First-principles data

HSE06@PBE run on orthorhombic ordered W0.5Mo0.5Te2 (Pmma, #51), two-dimensional crystal, 1 layer finished: calculated smallest direct gap = 1.497 eV
r²SCAN+D3(BJ) run on AgCuIn4 (I422), neutral Cu-on-In antisite, 24-atom cell, from the pure elements finished: defect formation energy = 0.8 eV
DFT (PBEsol) run on TiMo (Cmmm), (010) surface, 9.3 Å film finished: density of states within about 0.2 eV of the Fermi level = 1.158 states/eV per atom
rev-vdW-DF2 run on monoclinic NbWReS6 (niobium tungsten rhenium sulfide) (Cm, #8), two-dimensional crystal, 2 layers (remark: doubtful) finished: electron affinity = 4.5 eV
DFT (r2SCAN) run on CrB-type niobium monoboride, (001) slab, 4.7 Å film finished: density of states within about 0.2 eV of the Fermi level = 0.348 states/eV per atom
HSE06@PBE run on orthorhombic Sr3P4 (strontium phosphide) (Fdd2, #43), (010) slab, 4.3 Å film finished: calculated band gap = 2.0 eV
PBE+D3(BJ) run on monoclinic gallium(II) telluride (C2/m, #12) finished: energy of formation = -0.3 eV per atom [measured: formation enthalpy -78 kJ/mol, or -0.40421 eV/atom (298 K, calorimetry)]
PBE+D3 run on KCaCO3F (P-6m2), Ba substituting for K, 1 in 4 (remark: doubtful: it includes the strain energy of another functional's geometry) finished: substitution energy = 1.0 eV
DFT (LDA) run on rutile molybdenum(IV) oxide (P42/mnm, #136) finished: density of states within about 0.2 eV of the Fermi level = 0.297 states/eV per atom
DFT (PBE) run on LaMo6S8 (R-3) (remark: doubtful: the average over energy may be far from the value at the Fermi level itself, and can even change the other way) finished: density of states within about 0.4 eV of the Fermi level = 0.304 states/eV per atom
PET-OMAD-S (machine-learned potential) run on trigonal TaWMoN3 (tantalum tungsten molybdenum nitride) (P3m1, #156), neutral vacancy on the tungsten sublattice, 24-atom cell, from the pure elements finished: defect formation energy = -0.9 eV
DFT (PBE) run on rhombohedral InGaAl2O6 (indium gallium aluminum oxide) (R3, #146), zinc substituting for aluminum (site 2 of 2), 1 in 8 finished: lattice constant a = 5.106 Å, lattice constant c = 13.61 Å, mean distance from the doped site to its 6 nearest neighbours = 2.096 Å, change in volume per atom = 1.161 %
WC run on Na5LiC6 (Imm2), (010) surface, 6.1 Å film (remark: doubtful: it includes the strain energy of another functional's geometry) finished: surface energy = 0.5 J/m²
rev-vdW-DF2 run on trigonal SnBi4Te7 (tin bismuth telluride) (P-3m1, #164), neutral bismuth-on-tellurium antisite (site 1 of 4), 36-atom cell finished: mean outward shift of the defect site's first shell of neighbours = -0.030 Å, largest shift of a host atom = 0.042 Å
GLLB-SC run on HfZrS4 (P2/m), sheet, 2 layers finished: hole mass (harmonic mean over directions) = 0.314 m_e
DFT (PBE) run on orthorhombic ordered In0.5Ga0.5Te (I222, #23) finished: energy of formation = -0.3 eV per atom
DFT (r2SCAN) run on trigonal ordered Hf0.5Zr0.5Se2 (P-3m1, #164), neutral vacancy on the selenium sublattice (site 1 of 4), 36-atom cell, from the pure elements (remark: doubtful: it includes the strain energy of another functional's geometry) finished: defect formation energy = 3.4 eV
PBE+D3(BJ) run on tetragonal SrCaSbI (P4/mmm, #123), (110) slab, 13.2 Å film finished: ionization potential = 3.5 eV
PBE+D4 run on trigonal Zn3SSe2 (P3m1, #156), (11-20) slab, 8.0 Å film finished: ionization potential = 5.8 eV
DFT (r2SCAN) run on CoNiAl2, (110) film, about 10 Å thick, with In for the outermost Al finished: density of states within about 0.2 eV of the Fermi level = 0.481 states/eV per atom
WC run on SnGeO4 (Cmmm), (010) surface, 9.8 Å film finished: ionization potential = 7.1 eV
DFT (LDA) run on tetragonal Sr4MoWCr2O12 (I4/mmm, #139) (remark: not the ground state) finished: volume = 12 Å³ per atom
DFT (PBE) run on GeSi3O8 (P2/m), F substituting for O (site 3 of 4), 1 in 32 finished: lattice constant a = 4.333 Å, lattice constant b = 2.761 Å, lattice constant c = 8.696 Å, mean distance from the doped site to its 3 nearest neighbours = 1.989 Å, change in volume per atom = 2.547 %
DFT (PBEsol) run on monoclinic MgCuO2 (magnesium copper oxide) (P21/m, #11), indium substituting for copper (site 2 of 2), 1 in 8 (remark: doubtful) finished: substitution energy = -1.8 eV
DFT (r2SCAN) run on tetragonal Na2La2Si3O10 (I4/mmm, #139), fluorine substituting for oxygen (site 2 of 4), 5% F finished: lattice constant a = 3.538 Å, lattice constant c = 29.46 Å, mean distance from the doped site to its nearest neighbour = 1.761 Å, change in volume per atom = 0.878 %
DFT (r2SCAN) run on monoclinic Al2In2BP5 (Cm, #8) finished: mean distance from In to its 4 nearest neighbours = 2.520 Å, mean distance from Al to its 4 nearest neighbours = 2.367 Å
DFT (LDA) run on molybdenite (molybdenum(IV) sulfide) (P63/mmc, #194), neutral vacancy on the molybdenum sublattice, 24-atom cell (remark: doubtful: the moment doesn't fit the electron count, so bands are partly filled on this k-mesh) finished: net spin moment of the cell = 1.619 μB, largest spin moment on one atom = 0.179 μB
DFT (r2SCAN) run on rhombohedral ordered W0.8Mo0.2 (R-3m, #166), (0001) slab, 9.1 Å film finished: work function = 4.2 eV
DFT (PBE) run on Hf2CO (R-3m), (10-10) surface, 5.6 Å film finished: work function = 3.6 eV
DFT (LDA) run on rhombohedral SnBiSbSe4 (R3m, #160), two-dimensional crystal, 2 layers (remark: doubtful) finished: electron affinity = 5.2 eV
rev-vdW-DF2 run on trigonal GST147, neutral copper in an interstitial position, 36-atom cell finished: largest shift of a host atom = 0.620 Å
DFT (r2SCAN) run on tetragonal La2CuAl7 intermetallic (P4mm, #99), barium substituting for lanthanum (next to 16 Al), 25% Ba finished: lattice constant a = 4.339 Å, lattice constant c = 11.06 Å, mean distance from the doped site to its 16 nearest neighbours = 3.481 Å, change in volume per atom = 2.284 %